r2SCAN gives the (100) surface of PtSbTe (P213) a work function of 4.64 eV.
r2SCAN predicts that the (111) surface plane of Ru2ScSb (Fm-3m) has a work function of 3.01 eV.
r2SCAN gives the (010) surface plane of NiErGeSi2 (Cmmm) (without spin polarization) a work function of 5.16 eV.
LDA predicts that the (012) surface of Ir2Si (Pnma) has a work function of 5.32 eV.
r2SCAN predicts that the (311) surface plane of Ti5O (C2/c) has a work function of 3.94 eV.
r2SCAN gives the (0001) surface of Sc5C2N2 (R-3m) a work function of 4.44 eV.
r2SCAN predicts that the (100) surface plane of Bi8Cu3Pr4 (P-42m) has a work function of 3.97 eV.
r2SCAN gives the (01-15) surface plane of Pd3Co2 (R-3m) a work function of 4.94 eV.